DFT results

- intermediate in the aqueous cleavage of the Ge-Ge bond of GeH2(GeH3)-GeH3 (a cluster model of germanium) by OH⁻, 4 further explicit waters, etchant at 1 mol/L, direct path with no adduct; at this point: with the bond broken and a new group on the center: B3LYP-D4/C-PCM interatomic distance r(Ge-Ge) for the bond to the departing group 4.449 Å, internuclear separation R(Ge–O) of the new bond 1.840 Å, angle θ between the newly formed bond and the bond to the leaving group (LG) 43 degrees
- second transition structure in the aqueous cleavage of the germanium-germanium bond of Ge(GeH3)(OH)2-GeH3 (a cluster model of germanium) by HF2⁻, 3 further explicit waters, etchant at 1 mol/L, associative path; at this point: Ge-Ge breaks: B3LYP-D4/C-PCM interatomic distance r(Ge-Ge) for the bond to the departing group 3.573 Å, imaginary frequency magnitude 70 cm^-1
- first transition state in the aqueous cleavage of the Ge-Ge bond of Ge(GeH3)2(OH)-GeH3 (a cluster model of germanium) by water (helped by H3PO4), 3 further explicit waters, etchant at 1 mol/L, direct path with no adduct; at this point: Ge-O forms, Ge-Ge breaks and 2 H transfers: B3LYP-D4/C-PCM interatomic distance r(Ge-Ge) for the bond to the departing group 3.421 Å, imaginary frequency magnitude 52 cm^-1, interatomic distance r(Ge-O) for the developing bond 1.849 Å, entering group–reaction centre–leaving group angle 162 degrees
- third intermediate in the aqueous cleavage of the Ge-Ge bond of Ge(OH)F2-GeH3 (a cluster model of germanium) by HF2⁻, 3 further explicit waters, etchant at 1 mol/L, associative path; at this point: with the bond broken and a new group on the center: B3LYP-D4/C-PCM interatomic distance r(Ge-Ge) for the bond to the departing group 4.815 Å
- third transition state in the aqueous cleavage of the Ge-Ge bond of GeH(OH)2-GeH3 (a cluster model of germanium) by water (helped by NH3), 3 further explicit waters, etchant at 1 mol/L, associative path; at this point: H transfer: B3LYP-D4/C-PCM interatomic distance r(Ge-Ge) for the bond to the departing group 4.193 Å, imaginary frequency magnitude 1357 cm^-1
- the second transition state in the aqueous oxidation of the Ge-Ge bond of Ge(GeH3)(OH)2-GeH3 (a cluster model of germanium) by peracetic acid, 3 further explicit waters, etchant at 1 mol/L, multistep oxidation; at this point: 2 Ge-O bonds form, Ge-Ge breaks and O-O breaks: B3LYP-D4/C-PCM interatomic distance r(Ge-Ge) for the bond to the departing group 2.574 Å, imaginary frequency magnitude 490 cm^-1, interatomic distance r(Ge-O) for the developing bond 3.230 Å, entering group–reaction centre–leaving group angle 90 degrees
- third transition state in the aqueous cleavage of the Ge-Ge bond of Ge(OH)2F-GeH3 (a cluster model of germanium) by HF2⁻, 3 further explicit waters, etchant at 1 mol/L, associative path; at this point: Ge-Ge breaks: B3LYP-D4/C-PCM interatomic distance r(Ge-Ge) for the bond to the departing group 3.608 Å, imaginary frequency magnitude 74 cm^-1